DFT results

We ran r2SCAN+U and HSE06 on F8 Mg2 Sr1 V1 (Cmmm) and found that its electronic contribution to the dielectric constant is 2.06, its phonon contribution to the static permittivity is 5.01, its refractive index is 1.44, its birefringence is 0.042, its R (below Eg) is 0.032 and its electronic contribution to the polarizability is 9.86 Å³ per formula unit.